First-principles data

- Zn(0001) deposited on CaSb₂O₆(101̄1): r2SCAN+rVV10 with HSE06 band edges (remark: this method failed a lab check: a barrier's change between two metals on one substrate) Schottky barrier to the conduction band 1.09 eV, Schottky barrier to the valence band 3.71 eV
- Ti₅Te₄(110) deposited on Ba₂NF(101̄4): r2SCAN+rVV10 with HSE06 band edges (remark: this method failed a lab check: a barrier's change between two metals on one substrate) Schottky barrier to the conduction band 0.16 eV, Schottky barrier to the valence band 1.68 eV
- Cl as an interstitial at the interface of C54-TiSi2(311) on Si(111), 1.3×10¹⁴ per cm²: r2SCAN (remark: another sort of site lies lower; an idealized interface; this method failed its lab check) electron injection barrier at the contact 0.29 eV, ΦBp 0.49 eV
- 1L WS₂ with an amorphous Nb₀.₉Ga₀.₁O₂.₄ overlayer: r2SCAN with hybrid band edges (remark: a learned potential made the glass; this method failed its lab check) CBM of Nb₀.₉Ga₀.₁O₂.₄ relative to WS₂ -0.02 eV, VBM of WS₂ relative to Nb₀.₉Ga₀.₁O₂.₄ 3.338 eV
- Y₅Ge₃ in contact with GaAs(001): r2SCAN with HSE06 band edges (remark: this method failed its lab check) Schottky barrier to the conduction band 0.29 eV, Schottky barrier to the valence band 0.93 eV
- ZrIr₂ in contact with Si(111): r2SCAN with HSE06 band edges (remark: this method failed its lab check) Schottky barrier to the conduction band 0.53 eV, Schottky barrier to the valence band 0.59 eV
- interface between Sn(100) and ZnF₂(110): r2SCAN+rVV10 with HSE06 band edges Schottky barrier to the conduction band 0.98 eV
- Cr3Si on Si(001), with segregated P: r2SCAN with HSE06 band edges (remark: this method failed its lab check) Schottky barrier to the conduction band 0.51 eV, Schottky barrier to the valence band 0.61 eV